| Crystal | Symmetry | Case | Method | Remark | Result |
|---|---|---|---|---|---|
| MnW | No. 221 | - | PBE | doubtful | DOS at the Fermi level 1.388 states/eV per atom; average electron speed at the Fermi level 3.248 10⁵ m/s; Hill shear modulus 66.52 GPa; polycrystalline Young's modulus (Hill) 185.4 GPa; total-energy difference E − E_Cmmm 8.16 meV/atom; isotropic Poisson ratio (VRH) 0.394 |
| ReNbS$_2$Se$_2$ | No. 187 | at 6 gigapascals | TPSS | doubtful | DOS at the Fermi level 0.580 states/eV per atom |
| HgSiS$_3$ | - | isolated sheet | LDA | - | DOS at the Fermi level 0.353 states/eV per atom |
| GaCu$_2$Ag$_3$Ni$_2$ | No. 47 | at 6 gigapascals | PBEsol | - | DOS at the Fermi level 0.277 states/eV per atom |
| AgMo$_3$ | No. 223 | - | optB88-vdW | - | DOS at the Fermi level 0.646 states/eV per atom |
| Pb6PAs3 | R-3m | - | LAK | doubtful | DOS at the Fermi level 0.089 states/eV per atom |
| ordered Ge$_{0.25}$Sn$_{0.375}$Si$_{0.375}$ | No. 160 | at 0.5 gigapascals | PBE+D3(BJ) | - | DOS at the Fermi level 0.028 states/eV per atom |
| NiPt$_5$Ge$_2$Si$_2$ | No. 8 | (001) biaxial strain, ε = -3% | WC | - | DOS at the Fermi level 0.314 states/eV per atom |